Computed values

Crystal	Case	Method	Remark	Oxygen-17 quadrupolar coupling C_Q [MHz]
InGaZnO4 with an amorphous structure	O atom (bonded to 2 Ga and 1 Zn at 1.82 to 1.92 Å), pristine structure from quench run 8	r²SCAN with semicore states	such values missed their lab check; a learned potential made the glass	4.87